{"compound": "CoPb2TeO6", "space_group": "Fm-3m, #225", "method": "revTPSS", "remark": "not the ground state; doubtful: it includes the strain energy of another functional's geometry", "ΔE_f [eV/atom]": -1.00}